Simulation summary

gamma-CuI in F-43m was studied in HSE06, where its calculated E_g^dir equals 2.557 eV. Measurements on it find a band gap of 2.95 eV (sphalerite, 298 K, direct). K4OI2 in I4/mmm, #139 was studied in HSE06@PBE, where its calculated E_g^dir equals 2.717 eV.